Computed values

With PBE0-D3(BJ), we obtain for gaseous Rh(acac)(cod) (acac: acetylacetonate, cod: 1,5-cyclooctadiene) a Rh-O coordination bond length, from central Rh to ligand O of 2.04 Å, a shortest center-to-ligand Rh-C bond length of 2.087 Å, a longest center-to-ligand Rh-C distance of 2.103 Å, an IAO atomic charge at the Rh centre of 0.67 e and a Bader charge on the central Rh of 0.69 e.